DFT results

formula	case	theory	remark	result
Mo diffusion in bulk bcc W	-	PBEsol	the same calculation in r2SCAN missed its lab check	relative energy of substitutional Mo, referenced to the most stable Mo state there 0.00 eV; relative stability of the Mo_W–V_W pair (energy above the most stable Mo state there) 3.36 eV
Mo diffusion along the coincidence interface of Rh(111) with Al-terminated α-Al2O3(0001)	domain-matched at 3:1 surface unit cells, 30° twist, Al2O3 carrying strains of -2.2% and -2.2%	r2SCAN	this method missed its lab check; an idealized interface; the cell's two interfaces act on each other across the thin layer	relative energy of substitutional Mo, referenced to the most stable Mo state there 0.00 eV; relative stability of the Mo_Rh–V_Rh pair (energy above the most stable Mo state there) 0.78 eV